* molybdenum vanadium sulfide (MoV<sub>2</sub>S<sub>6</sub>) (R-3), uniaxially strained by +2.4% along [11-20]: HSE06 hybrid DFT calculated energy gap 0.00 eV
* vanadium molybdenum phosphide (VMoP<sub>2</sub>) (Imm2): DFT (PBEsol) (remark: without LO-TO splitting) maximum zone-center phonon frequency (no LO-TO splitting) 427 cm^-1
* CaMnF6 (R-3): r²SCAN+rVV10 (remark: doubtful: it relaxed to a cell whose proportions differ from the given one's by over 8%) volume per atom 13.0 Å³ per atom
* Pb2CdS3 (Immm): r2SCAN meta-GGA volume per atom 24.5 Å³ per atom
* ZnSc<sub>2</sub>GeO<sub>6</sub> (R3): r²SCAN+D3(BJ)-ATM mean high-frequency relative permittivity 4.278, directionally averaged long-wavelength refractive index 2.068, refractive index difference n<sub>e</sub> − n<sub>o</sub> -0.046
* silver chloride (AgCl<sub>3</sub>) (R-3m): HSE06 hybrid DFT volume per atom 27.9 Å³ per atom
* B8 AlP, pressurized to 2 GPa: DFT (PBEsol) volume per atom 15.6 Å³ per atom
* hafnium zirconium niobium nitride (Hf<sub>2</sub>ZrNbN<sub>4</sub>) (P-6m2): r2SCAN meta-GGA average DOS within approximately ±0.2 eV of the Fermi level 0.357 states/eV per atom